Computed values

r2SCAN+rVV10 gives a film of orthorhombic CoGe2 (110) on tetragonal CuAlSe2 (101) a shortest nearest-neighbor distance across the interface of 2.22 angstrom and an interface dipole (ID) of -0.133 eV.
r2SCAN+rVV10 gives Pnma TiSi(110) on F-43m BeSe(110) a shortest nearest-neighbor distance across the interface of 2.30 angstrom and an interface dipole (ID) of 0.134 eV.
r2SCAN gives an Os3Ti electrode on Al2O3 (remark: a learned potential made the glass; this method failed a lab check: effective work function on HfO₂) an eWF of 4.55 eV.
r2SCAN+rVV10 predicts that a stack of two Nb3TeI7 monolayers has a separation work of 0.262 J m⁻², a shear-mode force constant per unit area of 14.3 GPa/nm and a z_min(upper-layer nuclei) − z_max(lower-layer nuclei) of 3.08 angstrom.
r2SCAN+rVV10 gives P-3m1 SrMg2As2(0001) on P-3m1 La2O3(0001) an interface separation energy of 1.04 J m⁻², a shortest nearest-neighbor distance across the interface of 2.01 angstrom and an interface dipole (ID) of 0.607 eV.
r2SCAN+rVV10 with HSE06 band edges predicts that rhombohedral RbYS2 (0001) with a cubic CaO (100) overlayer has a valence band offset (CaO relative to RbYS2) of -2.69 eV and a conduction band offset (CaO relative to RbYS2) of -0.599 eV.
r2SCAN+rVV10 with HSE06 band edges predicts that cubic ZnSe (110) with an antifluorite K2Te (110) overlayer has a valence band offset (K2Te relative to ZnSe) of -0.532 eV and a conduction band offset (K2Te relative to ZnSe) of -0.0919 eV.
r2SCAN+rVV10 predicts that a film of hexagonal ZnO (11-20) on orthorhombic CaTiO3 (010) has an interface separation energy of 2.27 J m⁻², a shortest nearest-neighbor distance across the interface of 1.94 angstrom and an interface dipole (ID) of -0.0314 eV.